DFT results

According to RPBE//rev-vdW-DF2, MoH2Cp2 adsorbed on Mo(110) precovered with 4.6 NH per nm² (1.75 nm² surface supercell) (remark: the same calculation in rev-vdW-DF2 missed its lab check on clean surfaces; an adsorbate's ring lies on the surface, and has nearly left its metal; an adsorbed state may be short-lived; it may split as it lands) has a change in adsorption energy relative to the clean surface (positive = weaker binding) of 0.68 eV.
At the RPBE//rev-vdW-DF2 level, H2O adsorbed on Rh(211) precovered with 1.7 (MeCp) per nm² (1.78 nm² cell) (remark: the same calculation in rev-vdW-DF2 missed its lab check on clean surfaces; the layer rearranges into a lower form than its reference; the clean surface's cell may differ in width) shows a change in adsorption energy relative to the clean surface (positive = weaker binding) of 0.17 eV.
At the r2SCAN+rVV10//rev-vdW-DF2 level, H$_{2}$ adsorbed on ethylbenzene-precovered Ru(10$\bar{1}$5) (2.4 PhEt/nm²) (1.69 nm² cell, PhEt: ethylbenzene) (remark: the same calculation in rev-vdW-DF2 missed its lab check on clean surfaces; an adsorbed state may be short-lived; it may split as it lands; the clean surface's cell may differ in width; it binds differently on the clean surface) shows a change in adsorption energy relative to the clean surface (positive = weaker binding) of 0.69 eV.
At the rev-vdW-DF2 level, SiH$_{3}$ adsorbed on the Si-terminated (011) surface of MnP-type RhSi (axes b < a < c) with 12.6 Si per nm² adsorbed beforehand (1.58 nm² surface supercell) (remark: this method missed its lab check on clean surfaces; an adsorbed state may be short-lived; the search may have missed a lower arrangement of the layer) shows a change in adsorption energy relative to the clean surface (positive = weaker binding) of 0.48 eV.
According to r2SCAN+rVV10//rev-vdW-DF2, Ni(CH2CHCH2)Cp adsorbed on Ni/Si-terminated NiSi(111) precovered with 5.2 Cl per nm² (1.16 nm² surface supercell) (remark: the same calculation in rev-vdW-DF2 missed its lab check on clean surfaces; the search may have missed a lower arrangement of the layer; it binds differently on the clean surface) has a change in adsorption energy relative to the clean surface (positive = weaker binding) of 1.42 eV.
According to optB88-vdW//rev-vdW-DF2, SiHCl$_{3}$ adsorbed on a silicon-terminated C54 TiSi$_{2}$(111) surface already carrying 3.7 N(CH$_{3}$)$_{2}$ per square nanometer (1.36 nm² surface supercell) (remark: the same calculation in rev-vdW-DF2 missed its lab check on clean surfaces; a pose with a barely broken bond is lower; an adsorbed state may be short-lived) has a change in adsorption energy relative to the clean surface (positive = weaker binding) of -0.05 eV.
According to r2SCAN+rVV10//rev-vdW-DF2, Ir(MeCp)(chd) adsorbed on Ir(211) precovered with 1.6 (MeCp) per nm² (1.82 nm² cell, chd: 1,3-cyclohexadiene) (remark: the same calculation in rev-vdW-DF2 missed its lab check on clean surfaces; an adsorbate's ring lies on the surface, and has nearly left its metal; an adsorbed state may be short-lived) has a change in adsorption energy relative to the clean surface (positive = weaker binding) of 1.76 eV.
According to r2SCAN+rVV10//rev-vdW-DF2, SiCl$_{4}$/(CH$_{3}$)$_{3}$CN-covered tetragonal MoSi$_{2}$(112) (Si-terminated, 2.4 (CH$_{3}$)$_{3}$CN/nm²) (1.65 nm² surface supercell) (remark: the same calculation in rev-vdW-DF2 missed its lab check on clean surfaces; the clean surface's cell may differ in width) has a change in adsorption energy relative to the clean surface (positive = weaker binding) of 0.01 eV.
At the r2SCAN+rVV10//rev-vdW-DF2 level, AlH3(N(CH3)3) adsorbed on Al-terminated RuAl(100) precovered with 3.1 (Cp) per nm² (1.61 nm² surface supercell) (remark: the same calculation in rev-vdW-DF2 missed its lab check on clean surfaces; the clean surface's cell may differ in width) shows a change in adsorption energy relative to the clean surface (positive = weaker binding) of 0.95 eV.
At the rev-vdW-DF2 level, SiH$_{2}$I$_{2}$ on the Ni-terminated (100) surface of δ-Ni$_{2}$Si (axes b < a < c) bearing 5.7 CO species per nm² (1.05 nm² surface supercell) (remark: this method missed its lab check on clean surfaces; the layer rearranges into a higher form than its reference, and a lower one may exist; it may split as it lands; an adsorbate has partly split; an adsorbed state may be short-lived) shows a change in adsorption energy relative to the clean surface (positive = weaker binding) of 0.98 eV.
At the optB88-vdW//rev-vdW-DF2 level, adsorbed Al(CH$_{3}$)$_{3}$ on Al-terminated Al$_{3}$Ta(110) carrying 5.7 pre-adsorbed I per nm² (1.4 nm² surface supercell) (remark: the same calculation in rev-vdW-DF2 missed its lab check on clean surfaces; the layer rearranges into a higher form than its reference, and a lower one may exist; it may split as it lands; an adsorbed state may be short-lived; it binds differently on the clean surface) shows a change in adsorption energy relative to the clean surface (positive = weaker binding) of 0.34 eV.
At the rev-vdW-DF2 level, adsorbed SiH$_{2}$I on Si-terminated Mo$_{3}$Si(110) carrying 14.8 pre-adsorbed F per nm² (1.35 nm² surface supercell) (remark: this method missed its lab check on clean surfaces; the surface itself rearranges; the layer rearranges into a lower form than its reference; an adsorbed state may be short-lived; the layer has a lower arrangement that the search missed; may include a further rebuilding of the surface; the clean surface was searched harder than the layer) shows a change in adsorption energy relative to the clean surface (positive = weaker binding) of 1.41 eV.
According to rev-vdW-DF2, Ti(N(CH3)2)2Cl2 adsorbed on Al-terminated γ-TiAl(110) precovered with 7.3 CH3 per nm² (1.37 nm² surface supercell) (remark: this method missed its lab check on clean surfaces; the surface itself rearranges; the layer rearranges into a lower form than its reference; an adsorbed state may be short-lived; it binds differently on the clean surface) has a change in adsorption energy relative to the clean surface (positive = weaker binding) of 1.86 eV.
At the optB88-vdW//rev-vdW-DF2 level, SiH3CH3 adsorbed on Co/Si-terminated CoSi(100) precovered with 3.2 Me-amd per nm² (1.56 nm² cell, Me-amd: N,N'-dimethylacetamidinate) (remark: the same calculation in rev-vdW-DF2 missed its lab check on clean surfaces; it may split as it lands; the layer has a lower arrangement that the search missed; the clean surface's cell may differ in width) shows a change in adsorption energy relative to the clean surface (positive = weaker binding) of 0.57 eV.
At the RPBE//rev-vdW-DF2 level, adsorbed SiH$_{4}$ on Si-terminated TaSi$_{2}$(10$\bar{1}$2) carrying 9.2 pre-adsorbed Cl per nm² (1.53 nm² surface supercell) (remark: the same calculation in rev-vdW-DF2 missed its lab check on clean surfaces; the surface itself rearranges; an adsorbed state may be short-lived; the layer has a lower arrangement that the search missed; may include a further rebuilding of the surface; the layer is metastable; the clean surface was searched harder than the layer; it binds differently on the clean surface) shows a change in adsorption energy relative to the clean surface (positive = weaker binding) of 0.29 eV.
At the RPBE//rev-vdW-DF2 level, Al(CH3)3 adsorbed on Al/Co-terminated CoAl(110) precovered with 3.3 PF3 per nm² (0.91 nm² cell) (remark: the same calculation in rev-vdW-DF2 missed its lab check on clean surfaces; it may split as it lands; an adsorbed state may be short-lived) shows a change in adsorption energy relative to the clean surface (positive = weaker binding) of 1.11 eV.
According to optB88-vdW//rev-vdW-DF2, Co(EtCp)2 adsorbed on Si-terminated CoSi2(111) precovered with 16.1 Si per nm² (1.49 nm² surface supercell) (remark: the same calculation in rev-vdW-DF2 missed its lab check on clean surfaces; includes a transfer of charge that depends on the cell, and is probably overstated; it binds differently on the clean surface) has a change in adsorption energy relative to the clean surface (positive = weaker binding) of 0.10 eV.